Simulation summary

| Crystal | Symmetry | Case | Functional | Remark | Result | experiment |
|---|---|---|---|---|---|---|
| Sb1 Sc1 Se1 | I4/mmm, no. 139 | - | PET-OMat-S (machine-learned potential) | without LO-TO splitting | top zone-centre optical mode 216 1/cm | - |
| Si2Ge3C | Imm2 | +2.25% shear strain between [010] and [100] | SCAN+rVV10 | - | DOS near E_F (about ±0.2 eV) 0.027 states/eV per atom; strain energy 1.683 meV per atom; shear stress 1.333 GPa | - |
| Ga3 N5 Sc2 | Imm2, no. 44 | - | HSE06 | - | calculated E_g 3.66 eV | - |
| In4 Se7 Sn1 | P-3m1, no. 164 | - | rVV10 | - | lowest zone-center optical phonon frequency (negative if imaginary) -59.36 1/cm | - |
| LuNiF6 | R-3 | - | PET-OMat-S (machine-learned potential) | - | K_0 17 GPa | - |
| Ge1 Hf1 O8 Sn2 | Pmmm, no. 47 | - | PET-MAD-S 1.6 (machine-learned potential) | without LO-TO splitting | top zone-centre optical mode 843 1/cm | - |
| SnH4 (tin(IV) hydride) | C2/c, no. 15 | at 3 GPa | rVV10 | - | cell volume per atom 11.5 A^3/atom | - |
| Al2 Ga1 P2 Sb1 | I-4m2, no. 119 | -2.4% uniaxial strain along [001] | PBEsol | - | strain energy 3.101 meV per atom; stress along the uniaxial loading direction (positive for tension) -1.695 GPa | - |
| Cd1 P1 Sb1 Sr2 | Cmc21, no. 36 | on the lattice of Sr2CdAsSb | DD-RSH-CAM | - | calculated minimum direct band gap 1.014 eV | - |
| BaCa4Zn | P4/mmm | - | HSE06 | - | calculated E_g 0.00 eV | - |
| Na2 S1 Sc1 Se3 Y1 | Pm, no. 6 | - | PBEsol | - | isotropic aggregate V_P 4.551 km s⁻¹; isotropic aggregate V_S 2.678 km s⁻¹; Debye temperature from elastic wave velocities 310.7 K | - |
| Ga5 In1 Sb6 | P3m1, no. 156 | - | HSE06 | - | calculated minimum direct band gap 0.409 eV; orientationally averaged effective hole mass (harmonic average) 0.092 m0 | - |
| TiFeO3 | Amm2 | - | AM05 | - | DOS near E_F (about ±0.2 eV) 0.416 states/eV per atom; DOS spin polarization near E_F -99.74 %; highest spin moment of any atom 3.523 Bohr magnetons | TiFeO3 (R-3): ordered moment 4 μB (for Fe, approximate, neutron diffraction) |
| Mo1 Nb2 Ti1 | Fm-3m, no. 225 | - | HSE06 | - | DOS near E_F (about ±0.2 eV) 1.224 states/eV per atom; average Fermi velocity 5.604 10⁵ m/s | - |
| LaCd5 | P6/mmm | on the lattice of LaAg5 | optB88-vdW | - | DOS near E_F (about ±0.2 eV) 0.412 states/eV per atom | - |
| F6 Ni1 Sn1 | R-3, no. 148 | - | r²SCAN+SOC | - | magnetic moment per atom 0.25 μB per atom | - |
| Pt4Al3Ga | Im-3m | - | r²SCAN | - | cell volume per atom 14.5 A^3/atom | - |
| Ge1 Si3 | Fm-3m, no. 225 | - | r²SCAN | doubtful: the k-mesh, or the interpolation on it, may be too coarse | DOS near E_F (about ±0.2 eV) 0.434 states/eV per atom; average Fermi velocity 15.28 10⁵ m/s | - |
| Al1 In1 P1 Sb1 | Pmm2, no. 25 | -3% biaxial strain in the (001) plane | SevenNet-l3i5+D3(BJ) (machine-learned potential) | - | cell volume per atom 26.3 A^3/atom | - |
| TiGe | P4/mmm | - | LDA | - | DOS near E_F (about ±0.2 eV) 0.594 states/eV per atom | - |
| Al1 Ga1 Zn1 | F-43m, no. 216 | - | SevenNet-0 (machine-learned potential) | without LO-TO splitting | top zone-centre optical mode 202 1/cm | - |
| B2 F8 V1 | C2/m, no. 12 | - | rVV10 | - | K_0 18 GPa | - |
| Cd1 Pt2 Si2 | C2/m, no. 12 | - | PBEsol | - | DOS near E_F (about ±0.2 eV) 0.327 states/eV per atom; Voigt–Reuss–Hill shear modulus 54.20 GPa; VRH Young's modulus 145.2 GPa; ν_VRH 0.340; isotropic aggregate V_P 4.480 km s⁻¹; isotropic aggregate V_S 2.208 km s⁻¹ | - |
| Li1 Na1 Nb2 Se6 | Pmm2, no. 25 | - | r²SCAN | without LO-TO splitting | top zone-centre optical mode 364 1/cm | - |